Formula	Space group	System	Functional	Remark	Calculated band gap [eV]	experimental value
NaBiSSe	R3m, No. 160	-	DFT (PBE)	-	1.3	-
HfSi3O8	P2/m, No. 10	-	PBE0@PBE	-	4.5	-
ordered In0.5Ga0.5Bi	P3m1, No. 156	at the lattice parameters of InGaSb2	DFT (PBE)	-	0.0	-
CaSr3	Pm-3m	-	DFT (PBE)	-	0.0	-
InTl2GaSe4	P2/m, No. 10	+1.5% (001) biaxial strain	HSE06 hybrid DFT	-	0.0	-
MnRhAs	P-62m, No. 189	-	WC	-	0.0	-
InLiO	P4/mmm, No. 123	at p = 10 GPa	DFT (PBE)	-	0.0	-
Ni4SeTe3	P-3m1	P-3m1 order with 25% unlike pairs	optB86b-vdW	-	0.0	-
MoSeTe	P-6m2, No. 187	under biaxial strain of +2% in the (0001) plane, other dimensions fixed	HSE06@PBE	-	0.8	-
3C-SiC	-	ε_[110] = +1%, uniaxial	GW (G₀W₀@PBE)	-	2.1	unstrained SiC (3C, F-43m): band gap = 2.4 eV (300 K)
LaAs2AlO6	R3	at 7.5 GPa	HSE06@PBE	-	4.6	-
Ga2AlAs2Sb	Imm2, No. 44	ε_[100] = -0.75%, uniaxial	mBJ	-	1.2	-
HfTa4C5	C2/m, No. 12	ε_[010] = -0.8%, uniaxial	DFT (PBE)	-	0.0	-
CsGeBr3	Pm-3m, No. 221	at the lattice parameters of CsSnBr3	TASK	-	1.8	-
ordered Na0.5Li0.5Si	C2/c, No. 15	-	HSE06@PBE	-	1.0	-
Al5BSb6	P3m1, No. 156	-	LAK	-	0.0	-
Cd2Zn3Se2Te3	R3m, No. 160	at the lattice parameters of Mg2Zn3Se2Te3	HSE06 hybrid DFT	-	1.1	-
Li2CoTiO4	P-1	-	DFT (PBE)	doubtful: the gap is so narrow that the bands may be crossed or inverted	0.0	-
BaMnSb2	I4/mmm, No. 139	-	HSE06 hybrid DFT	-	0.0	-
InGa3O6	R3	-2.25% uniaxial strain along [0001]	HSE06@PBE	-	3.8	(In0.25Ga0.75)2O3 (alloy): band gap = 4.55 eV (PLD film)
Cu2InAlO4	P-3m1, No. 164	-1.6% (0001) biaxial strain	HSE03	-	1.8	-
AlTaO4	I-4m2, No. 119	at the lattice parameters of ScTaO4	DFT-LDA	-	2.5	-
ordered HfGa0.5Al0.5	Cmmm, No. 65	under biaxial strain of +2% in the (010) plane, other dimensions fixed	DFT (PBE)	-	0.0	-
GeC3O8	C2, No. 5	-	r2SCAN meta-GGA	-	5.0	-